Simulation summary

Crystal & Symmetry & Case & Functional & Remark & Result & measured \\
\hline
CuZn2GaTe4 & I-42m & +1.6% biaxial strain in the (100) plane, other dimensions held & Hartree-Fock & - & frequency of the lowest Γ-point optical mode (negative values denote imaginary frequencies) 58.75 cm^-1 & - \\
cubic Sn$_3$P$_4$ & P$\bar{4}$3m, no. 215 & - & MGGAC & - & average electron effective mass 0.36 m₀ & - \\
HgTl2PbBr4 & C2/m & - & HISS+SOC & - & theoretical bandgap energy 2.3 eV & - \\
trigonal InNaS$_2$ & P$\bar{3}$m1, no. 164 & - & r²SCAN & - & lattice thermal conductivity (κ$_{xx}$ + κ$_{yy}$ + κ$_{zz}$)/3 at room temperature 3.338 W m⁻¹ K⁻¹; lattice thermal conductivity perpendicular to the c axis at room temperature 3.870 W m⁻¹ K⁻¹; lattice thermal conductivity in the c direction at room temperature 2.275 W m⁻¹ K⁻¹; κ$_l$,avg (300 K, no isotope scattering) 3.342 W m⁻¹ K⁻¹ & - \\
tetragonal Sn$_2$Pd$_2$Sr & I4/mmm, no. 139 & - & HSE06 & - & theoretical bandgap energy 0.0 eV & - \\
rhombohedral Cd$_5$SSe$_3$Te & R3m, no. 160 & at p = 4 GPa & HSE06 & without LO-TO splitting & highest optical phonon frequency at Γ 300 cm^-1 & - \\
tetragonal TaZr$_2$C$_2$N & I4/mmm, no. 139 & - & LDA & - & D(E) averaged from about 0.2 eV below to about 0.2 eV above E$_F$ 0.291 states/eV per atom & - \\
cubic CaSr$_3$Cl$_8$ & Pm$\bar{3}$m, no. 221 & - & r²SCAN & - & average volume per atom 28 A^3/atom & - \\
monoclinic magnesium metasilicate & C2/m, no. 12 & +2.4% biaxial strain parallel to (001), zero out-of-plane strain & LAK & - & theoretical E$_g$^dir 5.572 eV & unstrained MgSiO3 (enstatite, Pbca): band gap 8.8 eV (300 K, normal-incidence specular reflectance) \\
orthorhombic Ni$_3$Cu$_3$Li$_2$ & Fmmm, no. 69 & - & PBEsol+SOC & doubtful: it includes the strain energy of another functional's geometry & mixing enthalpy with respect to Pm$\bar{3}$m LiCu$_3$ and Pm$\bar{3}$m LiNi$_3$ 3.973 meV/atom & - \\
orthorhombic Mo$_6$NbV & Amm2, no. 38 & - & HSE06 & - & theoretical bandgap energy 0.0 eV & - \\
monoclinic AsSeI & P2$_1$/m, no. 11 & - & MACE-MPA-0+D3(BJ) (machine-learned potential) & without LO-TO splitting & highest optical phonon frequency at Γ 252 cm^-1 & - \\
cubic TaSc$_6$SbO$_2$ & Fm$\bar{3}$m, no. 225 & - & HSE12s & - & theoretical bandgap energy 0.0 eV & - \\
orthorhombic SnNi$_2$Zr$_2$ & Cmmm, no. 65 & under biaxial strain of +0.75% in the (010) plane & HSE06 & - & frequency of the lowest Γ-point optical mode (negative values denote imaginary frequencies) 89.10 cm^-1 & - \\
W4C3 & Cmmm & on the lattice of V4C3 & SCAN+rVV10 & - & theoretical bandgap energy 0.0 eV & - \\
triclinic ScRbC$_2$S$_4$O$_2$ & P$\bar{1}$, no. 2 & - & mBEEF & doubtful & average electron effective mass 1.12 m₀ & - \\
SrCdO2 & R-3m & - & r²SCAN & without LO-TO splitting & highest optical phonon frequency at Γ 443 cm^-1 & - \\
tetragonal Cu$_2$Si & P4/nmm, no. 129 & - & GGA-PBEsol & - & average volume per atom 12 A^3/atom & - \\
Hf2AlN3 & Immm & - & LDA & doubtful: it includes the strain energy of another functional's geometry & E$_f$ -1.8 eV per atom & - \\
tetragonal Sc$_3$S$_4$ & I4/mmm, no. 139 & under biaxial strain of +0.8% in the (100) plane & PET-MAD-S 1.6 (machine-learned potential) & - & ΔE vs. the undeformed cell 1.584 meV/atom; half-trace of the in-plane stress tensor (compression negative) 1.575 GPa & - \\
orthorhombic AlGa$_3$Sb$_4$ & Amm2, no. 38 & under uniaxial strain of -1.2% in the [001] direction & GGA-PBEsol & - & average volume per atom 29 A^3/atom & - \\
rhombohedral YInSc$_2$N$_4$ & R3m, no. 160 & - & r2SCAN0 & - & theoretical E$_g$^dir 3.627 eV & - \\
Ba2TaS2Se2 & I4/mmm & - & PET-OMat-S (machine-learned potential) & - & E$_f$ -1.6 eV per atom & - \\
rhombohedral Mg$_2$GeZn$_2$O$_5$ & R3m, no. 160 & - & BEEF-vdW & - & E$_f$ -1.8 eV per atom & - \\